First-principles data

With DFT-r2SCAN, we obtain for MgZn3Se4 [P-43m] a Frohlich coupling (hole) of 1.1 and a Frohlich coupling (electron) of 0.47.
Calculations on GaIn3N4 [Cm, #8] with DFT-r2SCAN yield a Frohlich coupling (hole) of 0.71 and a Frohlich coupling (electron) of 0.15.
Calculations on 3R-molybdenum disulfide [R3m, #160] with DFT-r2SCAN yield a Frohlich coupling (hole) of 0.0090 and a Frohlich coupling (electron) of 0.0086.
With DFT-r2SCAN, we obtain for In2SSe3Zn [P1, #1] a Frohlich coupling (hole) of 0.96 and a Frohlich coupling (electron) of 0.47.
With DFT-r2SCAN, we obtain for beta-AlGaO3 a Frohlich coupling (hole) of 5.0 and a Frohlich coupling (electron) of 1.5.
Calculations on CdMg3Se4 [P-43m, #215] with DFT-r2SCAN yield a Frohlich coupling (hole) of 1.7 and a Frohlich coupling (electron) of 0.68.
With DFT-r2SCAN, we obtain for LiNbO6Sr3 [R-3c, #167] a Frohlich coupling (hole) of 5.7 and a Frohlich coupling (electron) of 3.8.
Calculations on CdGaSbTe [R3m] with DFT-r2SCAN yield a Frohlich coupling (hole) of 0.18 and a Frohlich coupling (electron) of 0.059.
With DFT-r2SCAN, we obtain for antiferrodistortive strontium titanate a Frohlich coupling (hole) of 3.2 and a Frohlich coupling (electron) of 2.1.
Calculations on Cd3MgTe4 [P-43m, #215] with DFT-r2SCAN yield a Frohlich coupling (hole) of 0.90 and a Frohlich coupling (electron) of 0.39.
With DFT-r2SCAN, we obtain for aluminum monoxycarbide (Al2CO) [R-3m, #166] a Frohlich coupling (hole) of 1.7 and a Frohlich coupling (electron) of 0.81.
With DFT-r2SCAN, we obtain for HfS5Y2 [Pnma, #62] a Frohlich coupling (hole) of 1.0 and a Frohlich coupling (electron) of 1.1.
Calculations on orthorhombic YF3 [Pnma] with DFT-r2SCAN yield a Frohlich coupling (hole) of 15 and a Frohlich coupling (electron) of 8.7.
Calculations on alpha-gallium oxide [R-3c, #167] with DFT-r2SCAN yield a Frohlich coupling (hole) of 3.4 and a Frohlich coupling (electron) of 1.2.
Calculations on IrSb2 [P21/c] with DFT-r2SCAN yield a Frohlich coupling (hole) of 0.19 and a Frohlich coupling (electron) of 0.31.
With DFT-r2SCAN, we obtain for O6Sc2W [P42/mnm, #136] a Frohlich coupling (hole) of 3.0 and a Frohlich coupling (electron) of 3.2.